First-principles data

Co2YbSi2 (I4/mmm) was studied in r²SCAN, where its shear modulus equals 103 GPa and its Young's modulus equals 249 GPa.
Within r²SCAN, Rb2CuNbOTe3 (P21/c) is found to have a shear modulus of 8 GPa and a Young's modulus of 20 GPa.
Co3V8O24 (P-1) was studied in r2SCAN+U, where its shear modulus equals 36 GPa and its Young's modulus equals 87 GPa.
Experimentally, TiO2 (P42/mnm) has a Young's modulus of 284.2 GPa (density 4250 kg/m3, read from graph). Experimentally, TiO2 (tetragonal) has a shear modulus of 113 GPa (293 K, polycrystal average from single-crystal data). TiO2 (I4/mmm) was studied in r²SCAN, where its shear modulus equals 62 GPa and its Young's modulus equals 167 GPa.
Within r²SCAN, ZnMn2N (Cmcm) is found to have a shear modulus of 76 GPa and a Young's modulus of 184 GPa.
Within r²SCAN, NiMg2Li (Fm-3m) is found to have a shear modulus of 33 GPa and a Young's modulus of 83 GPa.
Within r2SCAN+rVV10, SnRh2Te (P21/m) is found to have a shear modulus of 53 GPa and a Young's modulus of 142 GPa.
Zr24N31 (Pm) was studied in r²SCAN, where its shear modulus equals 102 GPa and its Young's modulus equals 261 GPa.
FeBeZnRb2Te4 (C2/c) was studied in r2SCAN+rVV10, where its shear modulus equals 13 GPa and its Young's modulus equals 34 GPa.
Within r²SCAN, Pd5Cs12C10 (R-3) is found to have a shear modulus of 11 GPa and a Young's modulus of 30 GPa.
Within r²SCAN, Ba2PdPt (P-3m1) is found to have a shear modulus of 17 GPa and a Young's modulus of 45 GPa.
Sr2PtGe (Amm2) was studied in r2SCAN+rVV10, where its shear modulus equals 17 GPa and its Young's modulus equals 46 GPa.